Computed values

Formula  Space group  System  Theory  Remark  Result  observed
Au2Sc2Ba2Te3Se3  Pm, #6  -  HSE06 hybrid DFT  -  theoretical density 6.605 g/cm³; nearest-neighbor distance averaged over all atoms 2.825 Å; unit cell dimension a 8.731 Å; b lattice parameter 4.243 Å; unit-cell parameter c 9.776 Å; interaxial angle β in the conventional cell 106.9 degrees  -
Sn3InAg(110)  C2/m, #12  12.7 Å thick film  r2SCAN meta-GGA  -  specific surface energy 0.41 J/m²  -
HfSc2MnRu2  I4/mmm  -  vdW-DF2  -  net spin moment 0.29 Bohr magnetons per atom  -
Y2CI2  R-3m, #166  -  HSE06+D3(BJ)  -  calculated maximum bandgap in the neighbourhood of the Fermi energy 1.039 eV; calculated highest occupied to lowest unoccupied eigenvalue gap 1.039 eV  -
Bi4YLa3  Cmmm, #65  -  HSE06 hybrid DFT  doubtful: it includes the strain energy of another functional's geometry  enthalpy of formation -1.26 eV atom⁻¹  -
A-type La2O3  -  Si_O (6-fold site), doped with 5.56% silicon  HSE06 hybrid DFT  doubtful  calculated maximum bandgap in the neighbourhood of the Fermi energy 1.103 eV  undoped La2O3 (P-3m1): band gap 6.0 eV
ZnCd3Te4  Pmc21, #26  -  bond-order (force field)  without LO-TO splitting  ω_max(Γ) 230 cm⁻¹  -
Na5GaGe2  P21/m  (001) surface, 8.1 Å film  r2SCAN meta-GGA  -  specific surface energy 0.31 J/m²  -
Ni3Co2  I4/mmm, #139  -  PET-OMat-S (machine-learned potential)  -  V/N 10.8 Å³ per atom  -
SrScP  -  (100) film, about 10 Å thick (on the ordered crystal's own axes), with Y for the outermost Sc  DFT (PBEsol)  -  D(E) averaged from about 0.2 eV below to about 0.2 eV above EF 0.845 states/eV per atom  -
NiFe3B2  Fmm2, #42  -  PET-OMat-S (machine-learned potential)  -  elastic-constant Debye temperature TD 613.2 K  -
Mo3Ta(001)  P4/nmm, #129  12.7 Å thick film  HSE06 hybrid DFT  -  work function φ 3.91 eV  -
ZnIr4La2Ge3  P-4m2, #115  -  r2SCAN meta-GGA  -  D(E) averaged from about 0.4 eV below to about 0.4 eV above EF 0.512 states/eV per atom  -
PbSn5Se8  C2/m, #12  -  MACE-MPA-0 (machine-learned potential)  doubtful: it includes the strain energy of another functional's geometry  mixing enthalpy with respect to R-3m Sn3Se4 and R-3m Pb3Se4 2.511 meV atom⁻¹  -
Mo3W2S4Se6  Cm, #8  -  r2SCAN+D3(BJ)  -  V/N 19.5 Å³ per atom  -
Al2Cu3Y  Cmcm, #63  Lu_Y, on 1 of 4 sublattice sites  vdW-DF2  -  D(E) averaged from about 0.4 eV below to about 0.4 eV above EF 0.446 states/eV per atom  -
B2 VRu  Pm-3m  Fe substituting for V, 1 in 16  PET-OMat-S (machine-learned potential)  -  ΔE_sub 0.16 eV  -
MnNi5  P-62m  (10-10) surface, 3.7 Å film  HSE06 hybrid DFT  -  net spin moment 1.41 Bohr magnetons per atom  -
VTiO4(100)  I41md, #109  9.7 Å thick film  TM  -  work function φ 5.38 eV  -
Al5Cu5Co2  P3m1, #156  Pt_Co (next to 6 Al and 6 Co), doped with 16.7% platinum  DFT-LDA  -  D(E) averaged from about 0.4 eV below to about 0.4 eV above EF 0.550 states/eV per atom; spin polarization near EF -15.37 %; net spin magnetisation per cell 2.954 μ_B; largest atomic spin magnetic moment 0.625 μ_B  -
La3Zn2Al  -  (110) film, about 13 Å thick, with Cd for the outermost Al  r2SCAN meta-GGA  -  work function φ 3.06 eV  -
BiAgMg(110)  F-43m, #216  11.7 Å thick film  DFT-LDA  -  calculated band gap 0.00 eV  -
AgCo  P3m1, #156  Pb_Ag (site 1 of 2), on 1 of 18 sublattice sites  DFT (PBEsol)  -  D(E) averaged from about 0.4 eV below to about 0.4 eV above EF 0.807 states/eV per atom; spin polarization near EF -57.56 %; largest atomic spin magnetic moment 1.877 μ_B  -
Mo2VO8  P-3m1, #164  -  r2SCAN+rVV10  -  enthalpy of formation -2.23 eV atom⁻¹  -
InGaAlAs3  P3m1  -  DFT (PBEsol)  -  Hill shear modulus 34.43 GPa; Young's modulus (Voigt–Reuss–Hill average) 87.91 GPa; stiffness matrix element C11 117.5 GPa; stiffness matrix element C12 42.65 GPa; stiffness matrix element C13 35.66 GPa; stiffness matrix element C33 127.4 GPa  -
Ag3Pt  C2/m, #12  -  BEEF-vdW  doubtful: it includes the strain energy of another functional's geometry  enthalpy of formation 0.01 eV atom⁻¹  -
MgAl2O4  Cmcm  P substituting for O (next to 2 Al and 2 Mg), 1 in 40  r2SCAN meta-GGA  -  ΔE_sub 9.98 eV  -
CuNiLa2O6(11-20)  R-3, #148  10.9 Å thick film  DFT (PBEsol)  -  specific surface energy 1.10 J/m²  -
La14YAl  P4/mmm  neutral La vacancy (site 3 of 5), 32-atom cell  r2SCAN+rVV10+SOC  -  D(E) averaged from about 0.4 eV below to about 0.4 eV above EF 1.439 states/eV per atom  -
MgCdZn8Te10  P1  neutral Te vacancy (site 9 of 10), 40-atom cell, from the pure elements  TM  doubtful: it includes the strain energy of another functional's geometry  E_form 3.15 eV  -
CsCl-type RuTi  -  -  r2SCAN-L  -  calculated band gap 0.00 eV  band gap 0 eV (B2, a metal, no gap)
MgZr6Sn  P-6m2  Ta substituting for Zr (site 1 of 2), 1 in 18  r2SCAN meta-GGA  -  ΔE_sub 0.68 eV  -